DFT results

| Compound | Symmetry | System | Functional | Remark | Result |
|---|---|---|---|---|---|
| Ti₄PAsBiSb | P2/m | +3% isotropic strain within the (001) plane | vdW-DF3-opt1 | - | density of states within about 0.2 eV of the Fermi level 0.639 states/eV per atom; energy relative to the unstrained cell 15.66 meV/atom; mean in-plane stress, positive in tension 4.417 GPa |
| Be₂ZnHgS₄ | P4̄2m | - | PBEsol+U | - | hole mass (harmonic mean over directions) 0.433 m_e |
| RbKAuAs | P2₁/m | -1.5% isotropic strain within the (010) plane | MACE-MPA-0 (machine-learned potential) | - | volume 31.9 Å³/atom |
| SrPt₂Al₉ | P6/mmm | - | HSE06 | - | formation energy -0.57 eV/atom |
| Cu₂HgTiSe₄ | I4̄2m | - | LDA | - | formation energy -0.46 eV/atom |
| Ti₂SnPtS₈ | P3m1 | - | PBEsol+DMFT | - | largest lasting moment of a d shell in the paramagnet 0.000 μB; largest instantaneous moment of a d shell 1.396 μB |
| IrRu₃ | P6₃/mmc | - | PBEsol | - | density of states within about 0.2 eV of the Fermi level 0.850 states/eV per atom |
| CoGe₂ | Pnnm | - | PET-OMat-S (machine-learned potential) | - | volume 15.5 Å³/atom |
| MgZnSSe | R3m | (101̄0) in-plane biaxial strain of +3%, no out-of-plane cell relaxation | HSE06 | - | computed smallest direct gap 2.431 eV |
| NiPdZn₂As₂ | P4̄m2 | +1.5% uniaxial deformation along [100] | HSE12s | - | computed band gap 0.00 eV |
| SrGe₂Se₃ | P3̄m1 | - | PBEsol | doubtful | mean electronic relative permittivity 15.29; long-wavelength refractive index (mean over directions) 3.911 |
| Hg₈S₅Te₃ | P3m1 | - | PBEsol | - | bulk modulus 50 GPa |